Simulation summary

We ran PET-OMAD-S (machine-learned potential) on RuRh8 (I4/mmm) and found that its formation energy is 0.01 eV per atom.
We ran DFT-r2SCAN on Ir3CuN (Pm-3m) and found that its formation energy is 0.64 eV per atom.
We ran rev-vdW-DF2 on Se2Te2TiZr (#164) and found that its formation energy is -1.02 eV per atom.
We ran PET-OMat-S (machine-learned potential) on AuAgSn4 (C2/m) and found that its formation energy is -0.05 eV per atom.
When CaMg2MnSe4 (#69) is calculated with DFT-PBEsol (remark: doubtful: it relaxed to a cell whose proportions differ from the given one's by over 8%), the formation energy is -1.18 eV per atom.
When Ac2HfN2S2 (#139) is calculated with SevenNet-l3i5+D3(BJ) (machine-learned potential), the formation energy is -2.06 eV per atom.
We ran DFT-r2SCAN on As4In7PSb2 (#160) and found that its formation energy is -0.32 eV per atom.
When Ge4Li2O9 (#29) is calculated with SevenNet-0 (machine-learned potential), the formation energy is -1.81 eV per atom.